DFT results

formula; space group; method; result
Zr3AlN; Cmcm, orthorhombic; DFT-r2SCAN; "CIELAB lightness L* 75; a* -1; CIELAB yellow-blue coordinate b* 4; chroma in the CIE L*a*b* colour space 4"
Cs2U3RuO12; R-3m, rhombohedral; DFT-r2SCAN; "occupation n_4d per Ru atom 5.7; occupied Ru 4d band center relative to the valence band maximum -3.70 eV; occupation n_2p per O atom 4.6; occupied O 2p band center relative to the valence band maximum -3.60 eV"
ZnTiSb2O6; Pm; DFT-r2SCAN; "E_hull 81 meV per atom; E_coh per atom 4.79 eV/atom; density 5.38 g cm⁻³; DFT+SOC formation energy -1.949 eV/atom"
Ni8SnAs2; P-1; DFT-r2SCAN; "ħω_p 3.03 eV; RMS Fermi velocity 2.78 ×10⁵ m/s; interconnect figure of merit ρλ 16.1 ×10⁻¹⁶ Ω m²; lowest free-carrier plasma energy 2.42 eV; max. plasma freq. 3.69 eV; product of bulk resistivity and mean free path (ρ0λ) along the optimal axis 11.2 ×10⁻¹⁶ Ω m²"
ZrNi2Cu; Pmmn; DFT-r2SCAN; "elastic tensor component C11 276 GPa; elastic tensor component C12 114 GPa; elastic tensor component C13 150 GPa; elastic tensor component C22 275 GPa; elastic tensor component C23 115 GPa; elastic tensor component C33 234 GPa"
CaPt2; P63/mmc, hexagonal; DFT-r2SCAN; theoretical band gap in the presence of spin-orbit coupling 0.00 eV
La6Ru2RhPt; R3, rhombohedral; DFT-r2SCAN; "shortest La–Rh bond length 2.85 Å; shortest La–Ru bond length 2.86 Å; shortest La–Pt bond length 2.93 Å"
Ta2CoP; P21/m, monoclinic; DFT-r2SCAN; local magnetic moment on Co 0.40 μB